Simulation summary

formula	space group	system	functional	remark	result
hydrogen interstitial defect in amorphous In-Ga-Zn oxide of metal composition In:Ga:Zn = 3:2:1	-	174-atom sample no. 8	HSE06 (relaxed in HSE06) + transition-state theory with r2SCAN prefactors	a learned potential made the glass; the activation energy is too high, to judge by measurements	activation energy for defect diffusion (charge +1, 100–400 °C) 1.02 eV; log D0 (base 10, D0 in cm²/s) from the Arrhenius relation D = D0 exp(-Ea/kT), q = +1, 100 to 400 °C -1.9
the reaction SiIN(CH3)2* → SiN(CH3)2* + I* on Si/Ti-terminated C54-TiSi2(131) (axes a < b < c)	-	-	harmonic transition-state theory on rev-vdW-DF2	this method missed its lab check on barriers; a bond is so stretched that an adsorbate may be little more than its pieces; the barrier may be far too high, as the path may not begin at the reactant's lowest pose; the path may not begin at the reactant's pose; the saddle is mainly another motion than the bond's breaking	log10 of the rate constant of the forward reaction in s⁻¹ at 200 °C -0.4; log10 of the rate constant of the forward reaction in s⁻¹ at 300 °C 1.9; log10 of the rate constant of the forward reaction in s⁻¹ at 400 °C 3.4
hydroxylated wz-ZnO(0001) with 5.6 OH per nm² in bridging positions	-	band of the bend of OH bonded to three Zn (the lower in wavenumber of 2 such; one mode per cell) at the reacting site before the step O-H* + MoO2Cl2 → O-MoO2Cl* + HCl, 1.1 nm² cell	rev-vdW-DF2	not checked against measurements; the slab has an unscreened polarization field; less sure, as it couples to atoms that were held	IR band intensity per simulation cell (electric field along the surface normal) 0.0 km/mol
gas-phase reaction La(guan)3 → La(guan)2 + guan	-	guan: N,N'-diisopropyl-2-dimethylamidoguanidinato	a collision-limit estimate on ωB97M(2)//PBE0-D3(BJ)	not checked against measurements; the functionals disagree widely	maximum possible log10 k∞ at 200 °C, k∞ in s⁻¹ -30.3; maximum possible log10 k∞ at 300 °C, k∞ in s⁻¹ -21.0; maximum possible log10 k∞ at 400 °C, k∞ in s⁻¹ -14.5
hydrogenated a-SiCN containing 39 atom % H (Si₃₆N₂₂C₂₈H₅₄ supercell)	-	reaction Si-CH3 + CH3OH → Si-OCH3 + CH4 of one molecule with one Si-CH3 bond, at one 1.86 Å bond picked as typical, with the attacked Si bonded to 3 N and 1 C, and the leaving C to 3 H and 1 Si at angles of 109°, 112° and 113° to the bond	PBE0-D3(BJ) on r2SCAN+rVV10 geometries	not checked against measurements; the glass is a bond-switching model	energy of the unreacted molecule adjacent to the bond vs. the isolated molecule and guest-free glass -0.58 eV
fluorinated α-phase Al₂O₃(0001) with 15.3 F per square nanometre	-	reaction Al(NMe2)2* + F* + HNMe2(g) → Al(NMe2)3* + HF(g) at a top Al atom (originally bonded to 3 O and 3 F), 1.37 nm² cell	HSE06-D3(BJ)//r2SCAN+rVV10	not checked against measurements; a state may be metastable; the last uptake includes an O atom's return to its site	ΔE_rxn for the ligand-uptake step 1.94 eV
Mo	-	iron at a substitutional site	r²SCAN	-	local magnetic moment on the solute atom 2.9 μ_B; change in total magnetic moment due to the defect 3.1 μ_B
one He atom on free-standing monolayer h-BN with a four-atom hole (one N and its three neighbours) whose 6 rim atoms each carry one H	-	at the transition state for passing through	r2SCAN+rVV10	-	maximum atomic displacement Δr_max within the membrane 0.07 Å; energy cost of deforming the sheet 0.01 eV; net spin magnetic moment μs 0.00 μ_B
InGaZnO4	P2/m	Mg on Zn's site next to Si on Ga's site, Ga and Zn ordered in rows, charge +1, atom: O with 1 Si at 1.63 Å, 1 Mg at 2.01 Å and 1 Zn at 2.05 Å, 1.6 Å from the defect	HSE06 ΔSCF on r2SCAN geometries	such values missed their lab check	oxygen 1s core-electron binding energy minus its value at the same site in the defect-free lattice 0.90 eV; O 1s BE shift referenced to the mean over O sites in the pristine host 0.96 eV
Al(CH₃)Cl_ads on copper (111)	-	-	RPBE//rev-vdW-DF2	the same calculation in rev-vdW-DF2 missed its lab check	formation energy w.r.t. Al(s) + CH₄(g) + HCl(g) + H₂(g) -0.72 eV
hydroxylated monoclinic HfO₂(-111) surface with terminal and bridging OH densities of 2.3 and 2.3 nm⁻², respectively	-	reaction O-Hf(OMe)3* + H2O → O-Hf(OH)(OMe)2* + MeOH (co-reactant's ligand exchange; following O-H* + Hf(OMe)4 → O-Hf(OMe)3* + MeOH; the grafted Hf is bonded to two O of the surface), 1.31 nm² cell	r2SCAN+rVV10	-	r(Hf-O), bond formed, in the product geometry 1.94 Å
β-Ga₂O₃	-	hydrogen at an interstitial site paired with a carbon substitutional on oxygen, charge -1, at a 3-fold site of O, Cs symmetry, local vibrational mode: the 3rd highest of 4, a bend or wag of H across its bond to C	PBEsol at r2SCAN's lattice	-	harmonic frequency ω 831 1/cm
adsorbed SF₄ on clean anatase-TiO₂(101)	-	coverage 0.86 per nm², reacted: split into SF3 (on O) and F (on Ti), 1 S-F bond opened	HSE06-D3//r2SCAN+rVV10	not checked against measurements	reactive adsorption energy E_ads vs. gas-phase adsorbate (more negative = stronger binding) -1.10 eV
α-cristobalite SiO2(101) with 4.9 single silanols per nm²	-	band of the Si-O stretch of OH bonded to Si (mixed with the motion of the slab's own bonds; one mode per cell) at the reacting site after the step O-HfCl3* + NH3 → O-HfCl2(NH2)* + HCl (earlier: HfCl4 binds at O-H and loses Cl as HCl), 1.6 nm² cell	GGA-PBEsol	such values missed their lab check in r2SCAN+rVV10; the product may have lower forms	harmonic frequency ω 958 1/cm
CCl⁻ + N dissociation channel of isolated ClCN⁻	-	parent molecule: cyanogen chloride	ωB97M-V//ωB97X-D3(BJ)	not checked against measurements	E_diss at 0 K 7.70 eV
NiSi	Pnma	antimony substitutional on silicon	r²SCAN	-	relaxation volume V_rel calculated with a supercell of 192 lattice sites 10.6 Å3; d_min(defect–Ni) 2.41 Å; displacement of the Sb defect atom from its site center 0.07 Å; QTAIM charge of the Sb defect atom 0.37 e